{"compound": "non-crystalline SiO2 with 4.1 surface OH groups per square nanometer", "system": "reaction [C4H12NSi]* + Mo(CO)6 → [C4H12NSi]Mo(CO)5* + CO at a full inhibitor layer of bis(dimethylamino)dimethylsilane (bound by SiMe2(NMe2)2 + H* → SiC4H12N* + C2H7N; 2.1 per nm²), less one molecule per cell,, 1.45 nm² supercell", "method": "HSE06-D3(BJ)//r2SCAN+rVV10", "remark": "not checked against measurements; one patch of a glass that a learned potential made; the reference layer relaxed to a lower form; the slab has a lower form", "ΔEr for forming the adsorbed products from the non-interacting reactants [eV]": 0.33, "reaction energy to the fully separated products, referenced to the separated reactants [eV]": 0.54}
{"compound": "C-N bond scission in adsorbed CN to give C* + N* on Ni/Si-terminated NiSi(111)", "method": "RPBE//rev-vdW-DF2", "remark": "not checked against measurements; the surface itself rearranges", "reaction energy for separately adsorbed reactants and products [eV]": 0.26}
{"compound": "the reaction CH3C(CH)OH* + O* → CH3C(C)OH* + OH* on Ru(0001)", "method": "r2SCAN+rVV10//rev-vdW-DF2", "remark": "not checked against measurements", "reaction energy for separately adsorbed reactants and products [eV]": 0.37}
{"compound": "CHC* → CH* + C* on Al/Sc-terminated Al3Sc(111)", "method": "optB88-vdW//rev-vdW-DF2", "remark": "not checked against measurements; an adsorbed atom has sunk below the surface", "reaction energy for separately adsorbed reactants and products [eV]": -0.41}
{"compound": "dimer-reconstructed Si(100)-(2×1) surface with each dimer atom capped by one Br", "system": "etch step (*Si)2SiBr2 + Br2(g) → (*Si)SiBr3 + *SiBr (Br2 breaking the Si-Si back bond; once the site has reacted with 1 Br2), 1.18 nm² surface cell", "method": "r2SCAN+rVV10", "remark": "not checked against measurements; includes the strain of a crowded layer; one ligand starts as a bridge to another atom; other bonds change too", "ΔE_rxn (separated reactants → product) [eV]": -0.46}
{"compound": "hydrogenated a-SiCN containing 21 atom % H (Si46N32C26H28 supercell)", "system": "reaction Si-H + NH3 → Si-NH2 + H2 of one molecule with one Si-H bond, at one 1.49 Å bond picked for a low product, with the attacked Si bonded to 1 H, 2 N and 1 C, and the leaving H to 1 Si", "method": "r2SCAN+rVV10", "remark": "this method missed its lab check on reaction energies; the glass is a bond-switching model; this glass's gap and easiest reactions may be those of defects", "E(reacted glass) + E(gas-phase by-product) − E(pristine glass) − E(gas-phase reactant) [eV]": -0.81}
{"compound": "RhI2* dissociation to RhI* + I* at the (111) surface of rhodium", "method": "rev-vdW-DF2", "remark": "this method puts whole depositions too far uphill", "reaction energy for separately adsorbed reactants and products [eV]": 0.26}
{"compound": "clean Si(001)-2×1 at an in-plane strain of +3.0%", "system": "reaction C (second layer) + Si (top layer) → C (top layer) + Si (second layer) (direct exchange between the top two layers; the two bonded atoms swap places directly, with no adatom or vacancy to help), 2.51 nm² surface cell", "method": "HSE06-D3(BJ)//r2SCAN+rVV10", "remark": "not checked against measurements; a bare dimer is flat rather than buckled in some state; its electronic state is in doubt; on this stretched face a flat dimer may be lower; the surface rearranged as it relaxed", "reaction energy (ΔE_rxn) [eV]": -0.78}
{"compound": "SiBr2CH3* → CH3* + SiBr2* on TiSi(210) (Si-term., b < c < a)", "method": "rev-vdW-DF2", "remark": "not checked against measurements", "reaction energy for separately adsorbed reactants and products [eV]": 0.60}
{"compound": "bare W(110)", "system": "reaction C6H6N* + NH3 → aniline + NH2* at a full inhibitor layer of aniline (bound by aniline → C6H6N* + ½ H2; 2.0 per nm²), 1.48 nm² cell", "method": "r2SCAN+rVV10", "remark": "this method missed its lab check on layers' densities and losses; the reference surface relaxed to a lower form", "ΔEr for forming the adsorbed products from the non-interacting reactants [eV]": -0.26, "reaction energy to the fully separated products, referenced to the separated reactants [eV]": 1.75, "E_des of the gaseous product [eV]": 2.01}
{"compound": "the reaction Mo(N(CH3)2)2* + H* → Mo(N(CH3)2)* + HN(CH3)2* on Mo(111)", "method": "rev-vdW-DF2", "remark": "this method puts whole depositions too far uphill", "reaction energy for separately adsorbed reactants and products [eV]": 0.69}
{"compound": "the reaction SiClI2* → SiClI* + I* on Si-terminated hexagonal MoSi2(10-11)", "method": "r2SCAN+rVV10//rev-vdW-DF2", "remark": "not checked against measurements; the surface itself rearranges", "reaction energy for separately adsorbed reactants and products [eV]": -0.99}